First-principles data

Task: estimate the PBEsol result for NaTlInNbTe$_{4}$ (I222, No. 23).
Answer: calculated direct band gap 0.809 eV